Simulation summary

Task: estimate the r2SCAN+rVV10 result for Y6As2PTe3 (C2/m, no. 12).
Answer: 400–700 nm absorption cross section per volume of a sphere in water in the small-particle limit 10 μm²/μm³ and 700–1350 nm absorption cross section per volume of a sphere in water in the small-particle limit 15 μm²/μm³

Q: What does DFT-r2SCAN give for HfTa4Fe5 (P4/mmm, no. 123)?
A: The 400–700 nm absorption cross section per volume of a sphere in water in the small-particle limit is 10 μm²/μm³ and the 700–1350 nm absorption cross section per volume of a sphere in water in the small-particle limit is 5.0 μm²/μm³.

Task: estimate the DFT-r2SCAN result for Ca4MgRh (C2/c, no. 15).
Answer: 400–700 nm absorption cross section per volume of a sphere in water in the small-particle limit 42 μm²/μm³ and 700–1350 nm absorption cross section per volume of a sphere in water in the small-particle limit 6.0 μm²/μm³

Q: What does DFT-r2SCAN give for NiPtCuAl (F-43m, no. 216)?
A: The 400–700 nm absorption cross section per volume of a sphere in water in the small-particle limit is 22 μm²/μm³ and the 700–1350 nm absorption cross section per volume of a sphere in water in the small-particle limit is 6.0 μm²/μm³.